Computed values

We ran HSE06 on Mn on Sn's site in rutile SnO2 (space group P42/mnm) (charge +1, spin 2, about C2v symmetry, nucleus: Sn with 6 O at 2.05 to 2.11 Å, 3.59 Å from the atom with the most spin, mean of 2 alike) (remark: the isotropic part lacks core polarization) and found that its principal ¹¹⁹Sn hyperfine coupling constant of smallest magnitude is -14.8 MHz, its intermediate-magnitude principal component of the tin-119 hyperfine interaction is -14.8 MHz and its largest-magnitude ¹¹⁹Sn A-tensor principal component is -17.7 MHz.